With r²SCAN+rVV10, we obtain for monoclinic CrSnS$_{2}$ (No. 11) a nearest neighbours (Cr–S) of 2.37 Å and a nearest neighbours (Sn–S) of 2.72 Å.

With r²SCAN, we obtain for monoclinic PtCu$_{2}$Ga$_{2}$ (No. 12) a nearest neighbours (Cu–Cu) of 2.57 Å, a nearest neighbours (Cu–Ga) of 2.57 Å and a nearest neighbours (Pt–Ga) of 2.62 Å.

With r²SCAN+rVV10, we obtain for monoclinic C$_{8}$H$_{4}$Cu$_{3}$IN$_{8}$ (No. 12) a nearest neighbours (C–H) of 1.08 Å, a nearest neighbours (N–N) of 1.30 Å, a nearest neighbours (C–N) of 1.34 Å, a nearest neighbours (C–C) of 1.39 Å, a nearest neighbours (Cu–N) of 1.87 Å and a nearest neighbours (Cu–I) of 2.69 Å.

Calculations on orthorhombic IrPd$_{5}$Al$_{6}$ (No. 71) with r²SCAN yield a nearest neighbours (Ir–Al) of 2.61 Å and a nearest neighbours (Pd–Al) of 2.62 Å.